## a-InGaZnO$_4$ obtained at a quenching rate of 270 K ps⁻¹, O atom (bonded to 1 In and 2 Zn; to 2 In and 1 Zn without the defect; 2.15 Å from the defect) at an O vacancy (charge +2; the missing O was bonded to 2 In and 1 Zn; nearest metals Zn at 2.0 Å, In at 2.5 Å, In at 2.6 Å, Zn at 2.8 Å and Zn at 3.0 Å)
LAK on r2SCAN geometries results
remark: such values missed their lab check; a learned potential made the glass; includes a lasting rearrangement of the glass
¹⁷O quadrupolar coupling constant C_Q: 5.79 MHz